Simulation summary

[LDA] AuPtTi6 (Pm-3), with the lattice vectors of Ti6PtIn: DOS near E_F (about ±0.2 eV) = 1.249 states/eV per atom
[HSE06] hexagonal WC (P-6m2), +3% biaxial strain in the (11-20) plane, other dimensions held: DOS near E_F (about ±0.2 eV) = 0.083 states/eV per atom, E(ε) − E(0) = 59.17 meV/atom, avg. in-plane stress (+ = tension) = 28.74 GPa
[LDA] ordered Ga0.6In0.4Bi (I-4m2): DOS near E_F (about ±0.2 eV) = 0.099 states/eV per atom
[PBEsol] MoTi2Ge2Si4 (C222): DOS near E_F (about ±0.2 eV) = 0.301 states/eV per atom, G_H = 133.6 GPa, Young's modulus (Voigt–Reuss–Hill average) = 315.5 GPa, VRH Poisson's ratio = 0.181, longitudinal sound speed in the polycrystalline material = 7.638 km s⁻¹, polycrystalline shear wave velocity = 4.769 km s⁻¹
[LDA (VWN)] Ru4ZrMg (F-43m): DOS near E_F (about ±0.2 eV) = 1.182 states/eV per atom
[HSE06] ordered YGa0.5Al0.5 (P4/mmm): DOS near E_F (about ±0.2 eV) = 0.319 states/eV per atom, average electron speed at the Fermi level = 5.957 10⁵ m/s
[optB88-vdW] LuO2 (P-1), on the lattice of YO2: DOS near E_F (about ±0.2 eV) = 0.517 states/eV per atom
[AM05] PtRuO4 (Cmmm), -2.4% (001) biaxial strain: DOS near E_F (about ±0.2 eV) = 0.627 states/eV per atom, E(ε) − E(0) = 16.23 meV/atom, avg. in-plane stress (+ = tension) = -10.21 GPa
[BEEF-vdW] AlCu (Pm-3m), +0.8% (001) biaxial strain: DOS near E_F (about ±0.2 eV) = 0.332 states/eV per atom, average electron speed at the Fermi level = 9.004 10⁵ m/s
[vdW-DF-cx] WTaS4 (P-6m2): DOS near E_F (about ±0.2 eV) = 0.393 states/eV per atom
[WC] AlCaBa2 (P4/mmm), with the lattice vectors of Sr2CaAl: DOS near E_F (about ±0.2 eV) = 0.881 states/eV per atom
[PBEsol] SrZn2PtGe (I4mm), on the lattice of SrMg2PtGe: DOS near E_F (about ±0.2 eV) = 0.503 states/eV per atom, polarization-averaged intraband plasma energy = 4.881 eV, in-plane Drude plasma frequency = 4.331 eV, intraband plasma frequency ω_p (E ∥ c) = 5.828 eV, bulk resistivity × MFP, directional mean = 14.01 10⁻¹⁶ Ω m², ab-plane ρ × λ = 15.86 10⁻¹⁶ Ω m²
[r2SCAN+SOC] AuAgIr2Lu4C2 (I4/mmm), +3.38% [100]/[001] shear strain: DOS near E_F (about ±0.2 eV) = 0.248 states/eV per atom
[revTPSS] Ru2CaSiP (I4mm), with the lattice vectors of SrRu2SiP: DOS near E_F (about ±0.2 eV) = 0.507 states/eV per atom
[r2SCAN] VMoP2 (P-3m1): DOS near E_F (about ±0.2 eV) = 0.430 states/eV per atom, average electron speed at the Fermi level = 3.966 10⁵ m/s, polarization-averaged intraband plasma energy = 4.048 eV, in-plane Drude plasma frequency = 3.617 eV, intraband plasma frequency ω_p (E ∥ c) = 4.795 eV, bulk resistivity × MFP, directional mean = 14.56 10⁻¹⁶ Ω m²
[optPBE-vdW] GaAgAuPd (I-4m2): DOS near E_F (about ±0.2 eV) = 0.400 states/eV per atom, average electron speed at the Fermi level = 7.538 10⁵ m/s
[PBEsol+D3] In2AlP2Bi (P-3m1): DOS near E_F (about ±0.2 eV) = 0.357 states/eV per atom
[LDA] Sc2SiSe (R-3m): DOS near E_F (about ±0.2 eV) = 0.282 states/eV per atom, average electron speed at the Fermi level = 4.811 10⁵ m/s
[rev-vdW-DF2] Ti2S2SeTe (P3m1): DOS near E_F (about ±0.2 eV) = 0.411 states/eV per atom
[PBEsol] MnP-type WP (Pnma), uniaxial strain ∥ [100]: +2%, transverse dimensions constant: DOS near E_F (about ±0.2 eV) = 0.432 states/eV per atom, E(ε) − E(0) = 6.419 meV/atom, applied uniaxial stress (σ > 0 for tension) = 6.799 GPa
[PBEsol] Li3Zn (Pm-3m), with the lattice vectors of ZnAg3: DOS near E_F (about ±0.2 eV) = 0.400 states/eV per atom, average electron speed at the Fermi level = 7.727 10⁵ m/s
[MS1] Heusler Co2TiGe: DOS near E_F (about ±0.2 eV) = 0.209 states/eV per atom, average electron speed at the Fermi level = 4.560 10⁵ m/s, degree of spin polarisation around E_F = 100 %, largest atomic spin magnetic moment = 1.149 μ_B
[r2SCAN] Ru2MoWTa4 (Amm2): DOS near E_F (about ±0.2 eV) = 0.291 states/eV per atom
[HSE06] AgSn2 (R-3m): DOS near E_F (about ±0.2 eV) = 0.372 states/eV per atom, average electron speed at the Fermi level = 10.62 10⁵ m/s
[PBEsol] PbSi3CGe3 (Amm2), (010) biaxial strain, ε_∥ = +2.25%, ε_⊥ = 0: DOS near E_F (about ±0.2 eV) = 0.286 states/eV per atom, E(ε) − E(0) = 8.217 meV/atom, avg. in-plane stress (+ = tension) = 2.984 GPa
[r2SCAN+D3(BJ)] 1T-VS2, +2.4% uniaxial strain parallel to [11-20]: DOS near E_F (about ±0.2 eV) = 0.342 states/eV per atom, average electron speed at the Fermi level = 1.440 10⁵ m/s, degree of spin polarisation around E_F = 86.91 %, largest atomic spin magnetic moment = 1.126 μ_B, E(ε) − E(0) = 3.921 meV/atom, applied uniaxial stress (σ > 0 for tension) = 2.786 GPa
[GAM] PtWZr6 (I4/mmm), -0.8% uniaxial strain parallel to [110]: DOS near E_F (about ±0.2 eV) = 1.276 states/eV per atom, E(ε) − E(0) = 0.650 meV/atom, applied uniaxial stress (σ > 0 for tension) = -1.033 GPa
[HSE06] Sn3Ge2C (I-4m2), -2% uniaxial strain along [001]: DOS near E_F (about ±0.2 eV) = 0.038 states/eV per atom, E(ε) − E(0) = 2.460 meV/atom, applied uniaxial stress (σ > 0 for tension) = -1.679 GPa
[PBEsol] ScZr2Al (I-4m2): DOS near E_F (about ±0.2 eV) = 0.743 states/eV per atom, average electron speed at the Fermi level = 2.567 10⁵ m/s, G_H = 50.75 GPa, Young's modulus (Voigt–Reuss–Hill average) = 128.4 GPa, elastic stiffness c11 = 138.4 GPa, elastic stiffness c12 = 81.47 GPa
[HSE06] rock-salt InAs (Fm-3m): DOS near E_F (about ±0.2 eV) = 0.490 states/eV per atom, average electron speed at the Fermi level = 8.848 10⁵ m/s
[PBEsol] VW3CN3 (Pmm2): DOS near E_F (about ±0.2 eV) = 0.416 states/eV per atom, G_H = 246.5 GPa, Young's modulus (Voigt–Reuss–Hill average) = 611.0 GPa, VRH Poisson's ratio = 0.239, longitudinal sound speed in the polycrystalline material = 7.162 km s⁻¹, polycrystalline shear wave velocity = 4.192 km s⁻¹
[PBEsol] CuPO2 (I-42d), with the lattice vectors of CuBO2: DOS near E_F (about ±0.2 eV) = 0.362 states/eV per atom